Calculated properties

Compound & Space group & experimental value & Functional & Shear modulus [GPa] & Young's modulus of elasticity [GPa] \\
\hline
Al2CaGe2 & P-3m1, no. 164 & - & DFT-r2SCAN & 48 & 116 \\
Ag3LiO6Si2 & C2/m, no. 12 & - & r²SCAN+rVV10 & 65 & 173 \\
BiIn2Te4 & I4/m, no. 87 & - & r²SCAN+rVV10 & 14 & 33 \\
TiReGe & P-62m & - & DFT-r2SCAN & 116 & 297 \\
O7Ra2U2 & Cmcm, no. 63 & - & r²SCAN+U & 47 & 122 \\
NaO6ScTi2 & R-3, no. 148 & - & DFT-r2SCAN & 42 & 106 \\
NaCl-type BaO & - & shear modulus = 35.37 GPa (rock salt, 298 K, adiabatic, Hill average of single-crystal constants, ultrasonic pulse) & DFT-r2SCAN & 37 & 96 \\
Lu2PdSi3 & C2221 & - & DFT-r2SCAN & 62 & 158 \\
As2BaGe2 & P4_2mc, no. 105 & - & DFT-r2SCAN & 31 & 77 \\
LaPrTe2 & R-3m & - & r²SCAN+rVV10 & 23 & 62 \\
Ge3Ir2Te3 & R-3 & - & r²SCAN+rVV10 & 72 & 177 \\
cubic CdSe & F-43m, no. 216 & CdSe (F-43m): Young's modulus = 53 GPa (film, on GaSb (211)B substrate, nanoindentation); CdSe (P63mc): shear modulus = 15 GPa (polycrystal, 298 K) & DFT-r2SCAN & 15 & 42 \\
double perovskite CoO6Pr2Ti & - & - & r²SCAN+U & 75 & 196 \\
H4Rh3Ru3 & R-3m, no. 166 & - & DFT-r2SCAN & 102 & 270 \\
As2GaGe2LiSi5 & P1, no. 1 & - & r²SCAN+rVV10 & 33 & 85 \\
Au5Ba & P6/mmm, no. 191 & - & DFT-PBEsol & 26 & 73 \\
CuO6Pt2Rh & C2/m, no. 12 & - & r²SCAN+U & 26 & 72 \\
Mg3CdS4 & P-43m & - & DFT-r2SCAN & 20 & 54 \\
WMoN & P-421m & - & DFT-PBEsol & 137 & 363 \\
BaMgSi & P4/nmm, no. 129 & - & r²SCAN+rVV10 & 26 & 63 \\
Ca2Cu5O10Tm2 & P2_1/c, no. 14 & - & r²SCAN+U & 54 & 143 \\
CaMn4O5 & I4/m, no. 87 & - & r²SCAN+U & 72 & 186 \\
Ba2K3P & R-3m, no. 166 & - & DFT-r2SCAN & 3 & 7 \\
H2IrMg & P4/mmm, no. 123 & - & DFT-PBEsol & 64 & 168 \\
BiF6Tl3 & P2_1/c, no. 14 & - & DFT-r2SCAN & 7 & 20 \\
As2In3LiSe2 & P-4m2, no. 115 & - & r²SCAN+rVV10 & 21 & 54 \\
O4PtTi & I4_1md, no. 109 & - & DFT-r2SCAN & 88 & 236 \\
CdMo5O32TaY9 & P2, no. 3 & - & DFT-PBEsol & 50 & 132 \\
Cu2HgGeTeS3 & Cm & - & r²SCAN+rVV10 & 25 & 68 \\
CuSc2Si3 & P-6m2, no. 187 & - & DFT-r2SCAN & 55 & 141 \\
B2Be2O5 & C2, no. 5 & - & DFT-r2SCAN & 150 & 360 \\
AlIrO6Sr2 & Fm-3m, no. 225 & - & DFT-r2SCAN & 101 & 257 \\